Simulation summary

DD-r2SCAN gives interstitial Ir in 4H-silicon carbide in P6<sub>3</sub>mc, hexagonal (N↑ − N↓ equivalent to 0 μB at q = +3 and 1 μB at q = +2) (remark: one charge is never the lowest (negative U); such values missed their lab check) a photon energy of vertical emission on electron capture at charge +3, if radiative of 1.72 eV, a vertical absorption energy for exciting an electron from the defect at charge +2 to the conduction band of 2.67 eV, an E<sub>em</sub> for hole capture at q = +2 (vertical, if radiative) of 0.83 eV and an E<sub>abs</sub> for hole photoemission to the valence band from q = +3 (vertical) of 1.78 eV.

DD-r2SCAN gives Si-site Sc in β-silicon nitride in P6<sub>3</sub>/m, hexagonal (N↑ − N↓ equivalent to 1 μB at q = 0 and 0 μB at q = -1) (remark: such values missed their lab check) a photon energy of vertical emission on electron capture at charge 0, if radiative of 4.87 eV, a vertical absorption energy for exciting an electron from the defect at charge -1 to the conduction band of 6.60 eV, an E<sub>em</sub> for hole capture at q = -1 (vertical, if radiative) of 0.35 eV and an E<sub>abs</sub> for hole photoemission to the valence band from q = 0 (vertical) of 2.09 eV.

HSE06 predicts that P on O's site in monoclinic HfO2 in P21/c (on the O site with 3 Hf neighbours at a mean 2.08 Å, net spin 0 μB at charge +5 and 1 μB at charge +4, in a metastable form at charge +4) (remark: it has rearranged away from the named sites; one charge is never the lowest (negative U); the host also self-traps holes; such energies were too low in their lab check) has an E<sub>em</sub> for hole capture at q = +4 (vertical, if radiative) of 0.56 eV and an E<sub>abs</sub> for hole photoemission to the valence band from q = +5 (vertical) of 4.39 eV.

DD-r2SCAN gives Ga-site Ni in β-gallium oxide in C2/m, monoclinic (Ga sublattice position coordinated by 6 O atoms, mean separation 2.00 Å, total spin magnetization 0 μB (charge state +1), 1 μB (charge state 0)) (remark: a lower electronic state was found; the host also self-traps holes; such values missed their lab check) an E<sub>em</sub> for hole capture at q = 0 (vertical, if radiative) of 0.21 eV and an E<sub>abs</sub> for hole photoemission to the valence band from q = +1 (vertical) of 2.43 eV.

HSE06 gives Ga-site Si adjacent to a vacant N site in wurtzite gallium nitride in P6<sub>3</sub>mc, hexagonal (spin state with total moment 1 μB for defect charge +3 and 0 μB for defect charge +2, metastable form of the defect at charge +2) (remark: one charge is never the lowest (negative U); the pair isn't bound at some charges; such energies were too low in their lab check) a photon energy of vertical emission on electron capture at charge +3, if radiative of 1.78 eV and an E<sub>abs</sub> for hole photoemission to the valence band from q = +3 (vertical) of 1.43 eV.

r2SCAN predicts that Co on Si's site in zinc-blende SiGe in F-43m (an ordered alloy, net spin 1 μB at charge 0 and 2 μB at charge -1) (remark: may be a broken-symmetry spin state; such energies were too low in their lab check) has a photon energy of vertical emission on electron capture at charge 0, if radiative of 0.42 eV, a vertical absorption energy for exciting an electron from the defect at charge -1 to the conduction band of 0.51 eV, an E<sub>em</sub> for hole capture at q = -1 (vertical, if radiative) of 0.26 eV and an E<sub>abs</sub> for hole photoemission to the valence band from q = 0 (vertical) of 0.36 eV.

HSE06 gives Hf-site Pt in HZO in Pc, monoclinic (N↑ − N↓ equivalent to 0 μB at q = 0 and 1 μB at q = -1) (remark: such energies were too low in their lab check) a photon energy of vertical emission on electron capture at charge 0, if radiative of 0.89 eV and a vertical absorption energy for exciting an electron from the defect at charge -1 to the conduction band of 4.30 eV.

HSE06 predicts that interstitial Fe in α-quartz SiO2 in P3221 (net spin 4 μB at charge 0 and 3 μB at charge -1) (remark: such energies were too low in their lab check) has a photon energy of vertical emission on electron capture at charge 0, if radiative of 0.07 eV, a vertical absorption energy for exciting an electron from the defect at charge -1 to the conduction band of 2.71 eV, an E<sub>em</sub> for hole capture at q = -1 (vertical, if radiative) of 5.11 eV and an E<sub>abs</sub> for hole photoemission to the valence band from q = 0 (vertical) of 7.75 eV.

HSE06 predicts that substitutional Pt adjacent to interstitial Na in diamond cubic silicon in Fd-3m, cubic (N↑ − N↓ equivalent to 1 μB at q = 0 and 0 μB at q = -1) (remark: the spin is unsure; such energies were too low in their lab check) has a photon energy of vertical emission on electron capture at charge 0, if radiative of 0.12 eV, a vertical absorption energy for exciting an electron from the defect at charge -1 to the conduction band of 0.40 eV, an E<sub>em</sub> for hole capture at q = -1 (vertical, if radiative) of 0.74 eV and an E<sub>abs</sub> for hole photoemission to the valence band from q = 0 (vertical) of 1.02 eV.

r2SCAN predicts that a vacancy of In next to a vacancy of O in InGaZnO4 in P2/m (with its cations ordered, on the In site with 6 O neighbours at a mean 2.19 Å and the O site with 3 In + 1 Zn neighbours at a mean 2.12 Å, net spin 1 μB at charge 0 and 0 μB at charge -1) (remark: such energies were too low in their lab check) has a photon energy of vertical emission on electron capture at charge 0, if radiative of 0.88 eV and an E<sub>abs</sub> for hole photoemission to the valence band from q = 0 (vertical) of 0.91 eV.

HSE06 gives interstitial Ru in α-alumina in R-3c, rhombohedral (spin state with total moment 1 μB for defect charge +3 and 0 μB for defect charge +2, metastable form of the defect at charge +2) (remark: such energies were too low in their lab check) a photon energy of vertical emission on electron capture at charge +3, if radiative of 4.67 eV, a vertical absorption energy for exciting an electron from the defect at charge +2 to the conduction band of 6.84 eV, an E<sub>em</sub> for hole capture at q = +2 (vertical, if radiative) of 1.27 eV and an E<sub>abs</sub> for hole photoemission to the valence band from q = +3 (vertical) of 3.44 eV.

HSE06 gives Zr-site Re in monoclinic zirconia (N↑ − N↓ equivalent to 0 μB at q = +3 and 1 μB at q = +2) (remark: the host also self-traps holes; such energies were too low in their lab check) an E<sub>em</sub> for hole capture at q = +2 (vertical, if radiative) of 0.58 eV and an E<sub>abs</sub> for hole photoemission to the valence band from q = +3 (vertical) of 2.39 eV.